Computed values

Q: What does DD-PBE0 on HSE06 geometries give for interstitial Ti in diamond cubic Si (Fd-3m) (charge +2, spin 1, about C3v symmetry, nucleus: Si with 4 Si at 2.34 to 2.42 Å and 1 Ti at 2.51 Å, 2.51 Å from the atom with the most spin) (remark: the isotropic part lacks core polarization)?
A: The ²⁹Si isotropic hf coupling (Axx + Ayy + Azz)/3 is 5.72 MHz and the ²⁹Si dipolar hyperfine coupling T (A∥ = a_iso + 2T) is 0.54 MHz.